crystal & space group & functional & lowest optical phonon at the zone centre (negative if imaginary) [cm⁻¹] & resistivity from phonons at 300 K (in the basal plane) [μΩ cm] & resistivity from phonons at 300 K (along c) [μΩ cm] & electron-phonon coupling constant λ & electrons' mean free path at 300 K [nm] \\
\hline
BaAu2Ga & No. 166 & GGA-PBEsol & 61.62 & 18.89 & 133.7 & 0.718 & 5.523 \\